Calculated properties

* Hf (P63/mmc), H trapped at a vacancy, vacancies in equilibrium, under 1 bar of H2, if no compound forms: PBEsol on rescaled r2SCAN geometries (remark: not checked against measurements) log10 of the equilibrium concentration of dissolved H in atoms per host atom at 100 °C -23.5, log10 of the equilibrium concentration of dissolved H in atoms per host atom at 400 °C -14.2, log10 of the equilibrium concentration of dissolved H in atoms per host atom at 800 °C -9.9
* W (Im-3m), interstitial H, under 1 bar of H2, if no compound forms: r2SCAN meta-GGA log10 of the equilibrium concentration of dissolved H in atoms per host atom at 100 °C -16.5, log10 of the equilibrium concentration of dissolved H in atoms per host atom at 400 °C -10.4, log10 of the equilibrium concentration of dissolved H in atoms per host atom at 800 °C -7.7
* AuAl2 (Fm-3m), interstitial H, under 1 bar of H2, if no compound forms: r2SCAN+rVV10 on rescaled r2SCAN geometries (remark: not checked against measurements) log10 of the equilibrium concentration of dissolved H in atoms per host atom at 100 °C -15.8, log10 of the equilibrium concentration of dissolved H in atoms per host atom at 400 °C -9.7, log10 of the equilibrium concentration of dissolved H in atoms per host atom at 800 °C -6.9
* Ir (#225), vacancy-trapped hydrogen, exposed to H₂ gas at 1 bar, equilibrium vacancy population, compound formation suppressed: RPBE on rescaled r2SCAN geometries (remark: not checked against measurements) log10 of the equilibrium concentration of dissolved H in atoms per host atom at 100 °C -25.3, log10 of the equilibrium concentration of dissolved H in atoms per host atom at 400 °C -15.2, log10 of the equilibrium concentration of dissolved H in atoms per host atom at 800 °C -10.4
* AlRh (#221), H interstitial, 1 bar H₂ atmosphere, in the absence of compound formation: r2SCAN+rVV10 on rescaled r2SCAN geometries (remark: not checked against measurements) log10 of the equilibrium concentration of dissolved H in atoms per host atom at 100 °C -21.8, log10 of the equilibrium concentration of dissolved H in atoms per host atom at 400 °C -13.3, log10 of the equilibrium concentration of dissolved H in atoms per host atom at 800 °C -9.4
* Al (Fm-3m), H trapped at a vacancy, vacancies in equilibrium, under 1 bar of H2, if no compound forms: r2SCAN meta-GGA (remark: not checked against measurements) log10 of the equilibrium concentration of dissolved H in atoms per host atom at 100 °C -18.1, log10 of the equilibrium concentration of dissolved H in atoms per host atom at 400 °C -11.1, log10 of the equilibrium concentration of dissolved H in atoms per host atom at 800 °C -7.9
* ZrN (#225), H interstitial, 1 bar H₂ atmosphere, in the absence of compound formation: RPBE on rescaled r2SCAN geometries (remark: not checked against measurements) log10 of the equilibrium concentration of dissolved H in atoms per host atom at 100 °C -25.1, log10 of the equilibrium concentration of dissolved H in atoms per host atom at 400 °C -15.6, log10 of the equilibrium concentration of dissolved H in atoms per host atom at 800 °C -11.2